Computed values

- Hf2SbSe2 (space group R-3m): r2SCAN+rVV10 shear modulus 24.4 GPa, Young's modulus 61.7 GPa, Poisson ratio 0.26, density 8.48 g/cm³, hydrostatic bulk modulus 40.1 GPa, universal anisotropy index 2.0
- Ga5Rh4Y2 (space group Fmmm, no. 69): r2SCAN plasma frequency 2.80 eV, rms Fermi velocity 3.12 ×10⁵ m/s, resistivity times mean free path 21.7 ×10⁻¹⁶ Ω m², lowest plasma frequency 2.34 eV, highest plasma frequency 3.42 eV, resistivity times mean free path along best axis 17.5 ×10⁻¹⁶ Ω m²
- ThNAt (space group P4/nmm): r2SCAN+rVV10 nearest neighbours (Th–N) 2.35 Å, nearest neighbours (Th–At) 3.60 Å
- BaRh4Si4 (space group I4/m): r2SCAN states at the Fermi level 0.36 per eV per atom